{"compound": "sinoite (Si₂N₂O)", "system": "+3.6% [100]/[001] shear strain", "method": "hybrid DFT (HSE06)", "mean nearest-neighbour distance [Å]": 1.661, "shortest bond length from O to its first coordination sphere [Å]": 1.622, "maximum distance from O to its first-shell neighbors [Å]": 1.623}
{"compound": "F6 In1 Sb1", "space_group": "#148", "system": "fixed InAsF₆ cell", "method": "hybrid DFT (HSE06)", "mean nearest-neighbour distance [Å]": 2.031, "avg. NN distance at the Sb site (6 neighbors) [Å]": 1.898}
{"compound": "Ge2SnSSe5", "space_group": "Cm", "system": "on the lattice of Hf2SnSSe5", "method": "r2SCAN+D3(BJ)", "mean nearest-neighbour distance [Å]": 2.558, "avg. NN distance at the Ge site (6 neighbors) [Å]": 2.583}
{"compound": "Ba2 La1 O6 Ta1", "space_group": "#12", "system": "under uniaxial strain of +1% in the [100] direction, other dimensions fixed", "method": "DFT (r2SCAN)", "mean nearest-neighbour distance [Å]": 2.186, "shortest bond length from La to its first coordination sphere [Å]": 2.385, "maximum distance from La to its first-shell neighbors [Å]": 2.409}
{"compound": "FeZn2", "space_group": "I4/mmm", "system": "spins 120° spiral", "method": "DFT (PBEsol)", "mean nearest-neighbour distance [Å]": 2.573}
{"compound": "Ge2 Zr1", "space_group": "#180", "system": "fixed TiGe₂ cell", "method": "DFT (r2SCAN)", "mean nearest-neighbour distance [Å]": 2.662, "avg. NN distance at the Zr site (10 neighbors) [Å]": 2.775}
{"compound": "Ca3 Ni1 O6 Ti1", "space_group": "#167", "system": "fixed Ca₃NiMnO₆ cell", "method": "DFT (r2SCAN)", "mean nearest-neighbour distance [Å]": 2.059, "avg. NN distance at the Ti site (6 neighbors) [Å]": 1.944}
{"compound": "Fe2 Ge1 O4", "space_group": "#227", "system": "biaxially strained by -3% in the (111) plane, cell otherwise fixed", "method": "DFT (r2SCAN)", "mean nearest-neighbour distance [Å]": 1.842, "shortest bond length from Fe to its first coordination sphere [Å]": 2.065, "maximum distance from Fe to its first-shell neighbors [Å]": 2.087}
{"compound": "SrPtH4", "space_group": "Immm", "system": "+2.25% shear strain between [001] and [100]", "method": "hybrid DFT (HSE06)", "mean nearest-neighbour distance [Å]": 1.811, "shortest bond length from Sr to its first coordination sphere [Å]": 2.683, "maximum distance from Sr to its first-shell neighbors [Å]": 2.763}
{"compound": "Ba2 O6 Sr1 W1", "space_group": "#12", "system": "biaxially strained by +2.25% in the (010) plane, cell otherwise fixed", "method": "hybrid DFT (HSE06)", "mean nearest-neighbour distance [Å]": 2.155, "shortest bond length from O to its first coordination sphere [Å]": 1.936, "maximum distance from O to its first-shell neighbors [Å]": 1.941}
{"compound": "As1 Nb1 P1 Ta1", "space_group": "#8", "system": "+1.5% [100]/[010] shear strain", "method": "DFT (r2SCAN)", "mean nearest-neighbour distance [Å]": 2.554, "shortest bond length from Ta to its first coordination sphere [Å]": 2.541, "maximum distance from Ta to its first-shell neighbors [Å]": 2.632}
{"compound": "FeNi4PdSb", "space_group": "P4/mmm", "system": "on the lattice of FePt4PdSb", "method": "DFT (r2SCAN)", "remark": "doubtful", "mean nearest-neighbour distance [Å]": 2.676, "avg. NN distance at the Ni site (10 neighbors) [Å]": 2.736}
{"compound": "C2 Ge1 Nb1", "space_group": "#156", "system": "biaxially strained by +2% in the (0001) plane, cell otherwise fixed", "method": "DFT (r2SCAN)", "mean nearest-neighbour distance [Å]": 2.047, "shortest bond length from C to its first coordination sphere [Å]": 2.018, "maximum distance from C to its first-shell neighbors [Å]": 2.187}
{"compound": "GaBN2", "space_group": "Aem2", "system": "on the lattice of AlBN2", "method": "r2SCAN+rVV10", "mean nearest-neighbour distance [Å]": 1.537, "avg. NN distance at the Ga site (3 neighbors) [Å]": 1.821}
{"compound": "RbKZnSe", "space_group": "F-43m", "system": "on the lattice of RbKZnTe", "method": "DFT (PBEsol)", "mean nearest-neighbour distance [Å]": 3.596, "avg. NN distance at the Se site (8 neighbors) [Å]": 3.596}
{"compound": "In2 Se3 Y7", "space_group": "#12", "system": "biaxially strained by +3% in the (001) plane, cell otherwise fixed", "method": "DFT (r2SCAN)", "mean nearest-neighbour distance [Å]": 2.966, "shortest bond length from Se to its first coordination sphere [Å]": 2.836, "maximum distance from Se to its first-shell neighbors [Å]": 2.965}
{"compound": "Ag2 Rh3", "space_group": "#166", "system": "fixed Rh₃Pd₂ cell", "method": "DFT (r2SCAN)", "mean nearest-neighbour distance [Å]": 2.660, "avg. NN distance at the Ag site (12 neighbors) [Å]": 2.758}
{"compound": "N2 Pd1 V1", "space_group": "#122", "system": "fixed MnPdN₂ cell", "method": "DFT (r2SCAN)", "mean nearest-neighbour distance [Å]": 1.873, "avg. NN distance at the V site (4 neighbors) [Å]": 1.801}
{"compound": "ZrNbPd12Sb2", "space_group": "I4/mmm", "system": "+1.6% uniaxial strain along [100], other dimensions held", "method": "DFT (r2SCAN)", "mean nearest-neighbour distance [Å]": 2.789, "shortest bond length from Zr to its first coordination sphere [Å]": 2.808, "maximum distance from Zr to its first-shell neighbors [Å]": 2.872}
{"compound": "Ge2 Se1 Sn2 Te3", "space_group": "#8", "system": "+1.5% [010]/[001] shear strain", "method": "DFT (r2SCAN)", "mean nearest-neighbour distance [Å]": 2.784, "shortest bond length from Sn to its first coordination sphere [Å]": 2.841, "maximum distance from Sn to its first-shell neighbors [Å]": 3.367}
{"compound": "N2 Ru1 V1 Zr1", "space_group": "#160", "system": "fixed RuZrNbN₂ cell", "method": "DFT (r2SCAN)", "mean nearest-neighbour distance [Å]": 2.105, "avg. NN distance at the V site (3 neighbors) [Å]": 2.119}
{"compound": "SnPSe", "space_group": "Pnna", "system": "-3% biaxial strain in the (001) plane, other dimensions held", "method": "r2SCAN+rVV10", "mean nearest-neighbour distance [Å]": 2.410, "shortest bond length from Sn to its first coordination sphere [Å]": 2.518, "maximum distance from Sn to its first-shell neighbors [Å]": 2.559}
{"compound": "hexagonal TaSi₂", "system": "under uniaxial strain of +2% in the [11-20] direction, other dimensions fixed", "method": "DFT (r2SCAN)", "mean nearest-neighbour distance [Å]": 2.573, "shortest bond length from Ta to its first coordination sphere [Å]": 2.609, "maximum distance from Ta to its first-shell neighbors [Å]": 2.878}
{"compound": "Ni2Nb2Si3Ge", "space_group": "P4mm", "system": "on the lattice of Ni2Mo2Si3Ge", "method": "DFT (r2SCAN)", "mean nearest-neighbour distance [Å]": 2.490, "avg. NN distance at the Nb site (14 neighbors) [Å]": 2.814}